Calculations on cubic IrMn$_2$ [Fd-3m, cubic] with GGA-PBEsol yield a density of 14.40 g/cm³, a mean distance to the nearest neighbour of 2.442 Å, a lattice constant a of 6.532 Å and a mean distance from the Mn site to its 6 nearest neighbours of 2.310 Å.

With r2SCAN+rVV10, we obtain for ReMo2PtSe8 [P2/m] a density of 7.926 g/cm³, a mean distance to the nearest neighbour of 2.529 Å, a lattice constant a of 6.208 Å, a lattice constant b of 3.435 Å, a lattice constant c of 11.84 Å and a β of the conventional cell of 91.13 °.

Calculations on La3InN2 [P63/mmc] with r²SCAN yield a density of 6.617 g/cm³, a mean distance to the nearest neighbour of 2.731 Å, a lattice constant a of 3.739 Å, a lattice constant c of 23.20 Å and a mean distance from the La site to its first shell of neighbours of 2.615 Å.

With r²SCAN, we obtain for monoclinic La$_4$Pd$_3$Rh [Cm, monoclinic] (ordered, space group Cc) a density of 8.078 g/cm³, a mean distance to the nearest neighbour of 2.984 Å, a lattice constant a of 11.84 Å, a lattice constant b of 9.068 Å, a lattice constant c of 3.973 Å and a β of the conventional cell of 109.6 °.

Calculations on tetragonal MoNa$_3$O$_4$ [I-42m, tetragonal] with r²SCAN yield a density of 3.240 g/cm³, a mean distance to the nearest neighbour of 2.013 Å, a lattice constant a of 5.502 Å, a lattice constant c of 7.753 Å and a mean distance from the Mo site to its 4 nearest neighbours of 1.836 Å.

Calculations on Nb2SSeTe2 [P3m1] with r2SCAN+rVV10 yield a density of 6.380 g/cm³, a mean distance to the nearest neighbour of 2.663 Å, a lattice constant a of 3.524 Å, a lattice constant c of 13.36 Å and a mean distance from the Nb site to its 6 nearest neighbours of 2.675 Å.

With r²SCAN, we obtain for Li2MoF6 [P312] a density of 3.775 g/cm³, a mean distance to the nearest neighbour of 1.982 Å, a lattice constant a of 5.060 Å, a lattice constant c of 4.440 Å and a mean distance from the Mo site to its 6 nearest neighbours of 1.967 Å.

Calculations on rhombohedral Al$_3$InNSb$_3$ [R3m, rhombohedral] with r²SCAN yield a density of 4.637 g/cm³, a mean distance to the nearest neighbour of 2.409 Å, a lattice constant a of 4.183 Å, a lattice constant c of 40.78 Å and a mean distance from the N site to its 4 nearest neighbours of 2.317 Å.

Calculations on rhombohedral Al$_4$PtRh$_3$ [R-3m, rhombohedral] with r²SCAN yield a density of 9.405 g/cm³, a mean distance to the nearest neighbour of 2.574 Å, a lattice constant a of 4.242 Å, a lattice constant c of 20.79 Å and a mean distance from the Rh site to its first shell of neighbours of 2.728 Å.

Calculations on monoclinic AsMoP [P2/c, monoclinic] with r²SCAN yield a density of 7.039 g/cm³, a mean distance to the nearest neighbour of 2.458 Å, a lattice constant a of 7.566 Å, a lattice constant b of 6.579 Å, a lattice constant c of 8.763 Å and a β of the conventional cell of 119.2 °.

Calculations on orthorhombic CuSbTe$_2$ [Cmmm, orthorhombic] with GGA-PBEsol yield a density of 7.495 g/cm³, a mean distance to the nearest neighbour of 2.761 Å, a lattice constant a of 5.826 Å, a lattice constant b of 8.337 Å, a lattice constant c of 4.019 Å and a mean distance from the Cu site to its 6 nearest neighbours of 2.777 Å.

Calculations on Sn2Cr3S8 [C2/m] with GGA-PBEsol yield a density of 4.179 g/cm³, a mean distance to the nearest neighbour of 2.387 Å, a lattice constant a of 12.80 Å, a lattice constant b of 7.124 Å, a lattice constant c of 5.993 Å and a β of the conventional cell of 109.1 °.

Calculations on tetragonal As$_3$Lu$_2$Y [I4/mmm, tetragonal] with r²SCAN yield a density of 7.794 g/cm³, a mean distance to the nearest neighbour of 2.845 Å, a lattice constant a of 4.055 Å, a lattice constant c of 17.20 Å and a mean distance from the Lu site to its 6 nearest neighbours of 2.863 Å.

With r2SCAN+rVV10, we obtain for monoclinic MoSSe$_3$Sn [Cm, monoclinic] a density of 5.703 g/cm³, a mean distance to the nearest neighbour of 2.487 Å, a lattice constant a of 13.33 Å, a lattice constant b of 3.585 Å, a lattice constant c of 6.726 Å and a β of the conventional cell of 118.8 °.

Calculations on monoclinic Co$_7$Hf$_2$ [C2/m, monoclinic] with r²SCAN yield a density of 11.07 g/cm³ and a β of the conventional cell of 106.2 °.

Calculations on V3HfCN3 [P4/mmm] with r²SCAN yield a density of 8.088 g/cm³, a mean distance to the nearest neighbour of 2.135 Å, a lattice constant a of 4.270 Å, a lattice constant c of 4.339 Å and a mean distance from the V site to its 6 nearest neighbours of 2.147 Å.